formula  case  method  remark  result
initially bare Cu(111), after adding 9.1 Cl per nm²  one impact of a neutral 25 eV Ar atom, incident along the normal, aimed at a point 0.1 Å from the middle of the widest gap between the top atoms, on a line that passes 0.09 Å from Cu 0.5 Å below the top and 1.39 Å from Cu 2.5 Å below the top, slab at 0 K, at the moment of the greatest force on the projectile  r2SCAN molecular dynamics  one trajectory, not a mean  force on the incident particle 69.5 eV/Å; instantaneous distance of the projectile from the nearest copper atom 1.38 Å; projectile depth coordinate measured from the host's highest atom (positive into the solid) -0.75 Å; kinetic energy (KE) of the impinging particle 1.88 eV
bare W(100) surface  one impact of a neutral 15 eV He atom, incident along the normal, on a line that passes 0.46 Å from W at the top and 1.80 Å from W 1.5 Å below the top, slab at 0 K, at the moment of the greatest force on the projectile  r2SCAN molecular dynamics  one trajectory, not a mean  force on the incident particle 58.9 eV/Å; instantaneous distance of the projectile from the nearest tungsten atom 1.13 Å; projectile depth coordinate measured from the host's highest atom (positive into the solid) -1.00 Å; kinetic energy (KE) of the impinging particle 2.17 eV
bare Pt(111) surface  one impact of a neutral 6.8 eV Xe atom, incident at 45° from the normal, on a line that passes 0.89 Å from Pt at the top and 1.11 Å from Pt at the top, slab at 0 K, at the moment of the greatest force on the projectile  r2SCAN molecular dynamics  one trajectory, not a mean  force on the incident particle 14.2 eV/Å; instantaneous distance of the projectile from the nearest platinum atom 2.12 Å; projectile depth coordinate measured from the host's highest atom (positive into the solid) -1.94 Å; kinetic energy (KE) of the impinging particle 2.62 eV
pristine monoclinic HfO2(-111)  one impact of a neutral 5 eV F atom, incident along the normal, aimed at a point 0.1 Å from the highest Hf atom, on a line that passes 1.69 Å from O at the top and 0.10 Å from Hf 0.9 Å below the top, slab at 0 K, at the moment of the greatest force on the projectile  r2SCAN molecular dynamics  one trajectory, not a mean  force on the incident particle 35.1 eV/Å; instantaneous distance of the projectile from the nearest hafnium atom 1.50 Å; projectile depth coordinate measured from the host's highest atom (positive into the solid) -0.60 Å
Br-Si(100)(2×1) with one Si-Br bond on each dimer atom  one impact of a neutral 25 eV Ar atom, incident along the normal, on a line that passes 0.53 Å from Si 2.5 Å below the top and 1.39 Å from Si 3.8 Å below the top, slab at 0 K, at the moment of the greatest force on the projectile  r2SCAN molecular dynamics  one trajectory, not a mean  force on the incident particle 22.8 eV/Å; instantaneous distance of the projectile from the nearest silicon atom 1.64 Å; projectile depth coordinate measured from the host's highest atom (positive into the solid) 1.08 Å; kinetic energy (KE) of the impinging particle 6.80 eV
(0001) plane of graphite  one impact of a neutral 30 eV Ar atom, incident along the normal, aimed at a point 0.1 Å from the middle of the widest gap between the top atoms, on a line that passes 1.32 Å from C at the top and 1.36 Å from C at the top, slab at 0 K, at the moment of the greatest force on the projectile  r2SCAN molecular dynamics  one trajectory, not a mean  force on the incident particle 30.7 eV/Å; instantaneous distance of the projectile from the nearest carbon atom 1.88 Å; projectile depth coordinate measured from the host's highest atom (positive into the solid) -1.12 Å; kinetic energy (KE) of the impinging particle 10.02 eV
bare Ru(0001) surface  one impact of a neutral 25 eV Ar atom, incident along the normal, aimed at a point 0.1 Å from the highest Ru atom, on a line that passes 0.10 Å from Ru at the top and 1.48 Å from Ru 2.0 Å below the top, slab at 0 K, at the moment of the greatest force on the projectile  r2SCAN molecular dynamics  one trajectory, not a mean  force on the incident particle 72.7 eV/Å; instantaneous distance of the projectile from the nearest ruthenium atom 1.48 Å; projectile depth coordinate measured from the host's highest atom (positive into the solid) -1.39 Å; kinetic energy (KE) of the impinging particle 1.62 eV